Simulation summary

monoclinic C5H8CuO5 (P21/c, No. 14) by r²SCAN+rVV10 -> ⟨V_Bader⟩(Cu) 10.2 Å3, ⟨V_Bader⟩(H) 5.2 Å3, ⟨V_Bader⟩(C) 7.0 Å3, ⟨V_Bader⟩(O) 15.0 Å3
tetragonal RhBaGe (P4/nmm, No. 129) by r²SCAN+rVV10 -> elastic tensor component C11 100 GPa, elastic tensor component C12 33.3 GPa, elastic tensor component C13 14.8 GPa, elastic tensor component C33 28.3 GPa, elastic tensor component C44 9.5 GPa, elastic tensor component C66 54.5 GPa
tetragonal Ga7AgLa2 (P4mm, No. 99) by r2SCAN meta-GGA -> elastic tensor component C11 95.4 GPa, elastic tensor component C12 57.3 GPa, elastic tensor component C13 67.5 GPa, elastic tensor component C33 113 GPa, elastic tensor component C44 42.7 GPa, elastic tensor component C66 40.0 GPa
orthorhombic Ga2NiSc5 (Pbam, No. 55) by r2SCAN meta-GGA -> magnitude of CQ(Ga) 30.2 MHz, highest NQR transition frequency for Ga 15.1 MHz